First-principles data

r2SCAN run on trigonal PbCoRuO6 in P312 finished: density of electronic states g(E) within roughly 0.4 eV on either side of the Fermi level = 0.380 states/eV per atom, spin polarization near EF = 56.96 %, max. atomic spin moment ms = 1.145 μ_B
revM06 run on triclinic C4H20B4Cl2N2O6 in P-1, at p = 1 GPa finished: calculated bandgap = 7.32 eV
PBEsol run on orthorhombic Au2V in Cmcm, -1.5% axial strain in the [100] direction finished: density of electronic states g(E) within roughly 0.4 eV on either side of the Fermi level = 0.929 states/eV per atom, max. atomic spin moment ms = 1.839 μ_B, energy difference ΔE with respect to the unstrained lattice = 2.168 meV/atom, σ_uniaxial (tensile > 0) = -3.111 GPa
PBEsol run on CdCr2TiO6 in R3 (remark: doubtful) finished: electron band mass = 3.38 m_e
r2SCANh run on tetragonal MgO (magnesium oxide) in I4/m finished: calculated bandgap = 4.66 eV; vs experiment: MgO (rock-salt, Fm-3m): band gap 7.8 eV (approximate)
SevenNet-l3i5 (machine-learned potential) run on monoclinic Nb2TiSi3Ge3 in C2 finished: cell volume per atom = 15.4 Å3/atom
PBEsol run on tetragonal InFe6Sb in P4/mmm finished: density of electronic states g(E) within roughly 0.2 eV on either side of the Fermi level = 0.926 states/eV per atom, spin polarization near EF = -43.47 %, max. atomic spin moment ms = 2.324 μ_B, magnetocrystalline anisotropy energy (positive for an easy axis) = 0.014 meV/atom, magneto-crystalline anisotropy energy (MAE) per volume (positive values favour an easy axis) = 0.167 MJ/m³, element-resolved orbital moment for the most magnetic element = 0.066 μ_B
r2SCAN run on SnZn2F6 in P-62m finished: electron band mass = 0.49 m_e
PBEsol run on trigonal CV2 in P-3m1 finished: density of electronic states g(E) within roughly 0.2 eV on either side of the Fermi level = 0.542 states/eV per atom, average Fermi velocity = 2.150 10⁵ m/s
HSEsol run on UIr2Ge2 in I4/mmm, +3% biaxial strain in the (001) plane, other dimensions held (remark: not the ground state) finished: net magnetization = 0.44 μB per atom
TM run on trigonal Ni5Rh4Ru in P3m1 (remark: doubtful: it includes the strain energy of another functional's geometry) finished: formation energy per atom = 0.11 eV per atom
PBEsol run on Ge4SeTe3 in Pm (remark: without LO-TO splitting) finished: highest optical phonon frequency at Γ = 167 cm-1
PBEsol run on cubic SnAg4Eu in F-43m finished: calculated bandgap = 0.00 eV
HSE06+D3(BJ) run on trigonal La2SbBr2 in P-3m1 (remark: doubtful: it includes the strain energy of another functional's geometry) finished: formation energy per atom = -1.95 eV per atom
r2SCAN run on trigonal Cu2Pt2Co in P-3m1, +2.4% [0001] uniaxial strain, lateral dimensions fixed finished: density of electronic states g(E) within roughly 0.2 eV on either side of the Fermi level = 0.672 states/eV per atom, spin polarization near EF = -48.84 %, max. atomic spin moment ms = 2.093 μ_B, energy difference ΔE with respect to the unstrained lattice = 7.103 meV/atom, σ_uniaxial (tensile > 0) = 7.204 GPa
r2SCAN+D3(BJ) run on C18H10S4 in P-1, at 6 GPa finished: harmonic mean of the directional hole effective masses = 0.666 m_e
r2SCAN+D3(BJ) run on rhombohedral VP2S6 in R3 finished: formation energy per atom = -0.56 eV per atom
PBEsol run on hexagonal MgBa5 in P-62m finished: formation energy per atom = 0.04 eV per atom
r2SCAN+rVV10 run on monoclinic MoSeTe in Cm finished: formation energy per atom = -0.51 eV per atom
HSE06 run on rhombohedral Sn5S2Se2Te in R3m, (10-10) in-plane biaxial strain of +1.6% finished: calculated Eg (direct) = 0.300 eV, energy difference ΔE with respect to the unstrained lattice = 2.306 meV/atom, avg. in-plane stress (+ = tension) = 0.843 GPa
BEEF-vdW run on tetragonal Na5PO4Te in P4/nmm finished: K0 = 37 GPa
PET-OMat-S (machine-learned potential) run on tetragonal BaSrSb in I4/mmm finished: cell volume per atom = 40.6 Å3/atom
LDA run on trigonal La2N3 in P-3m1 finished: density of electronic states g(E) within roughly 0.2 eV on either side of the Fermi level = 1.300 states/eV per atom
LDA run on hexagonal zirconium monoxide in P-62m, at p = 15 GPa finished: density of electronic states g(E) within roughly 0.2 eV on either side of the Fermi level = 0.044 states/eV per atom